Simulation summary

* TlAs (P-3m1), (0001)-oriented surface: RPBE RPBE adsorption energy of CO -0.01 eV, RPBE adsorption energy of COOH 0.85 eV, CO adsorption energy minus COOH adsorption energy using the RPBE functional -0.87 eV
* CaZnPbAs2 (R-3m): rev-vdW-DF2 calculated ΔE (lowest direct gap − fundamental gap, free-standing 1L) 0.00 eV, IP of the freestanding monolayer 3.77 eV, vacuum-level shift from one side of a freestanding layer to the other 0.00 eV, calculated bandgap difference ΔE_g (isolated layer minus bulk crystal) 0.68 eV, 2D magnetization M_2D of a freestanding layer 0 μB per nm²
* RbBa₂BiO (P4/mmm): r2SCAN+rVV10 elastic shear modulus 25 GPa, E 62 GPa
* CsRh₄Ge₂As (P4/nmm): DFT (PBEsol) elastic shear modulus 35 GPa, E 86 GPa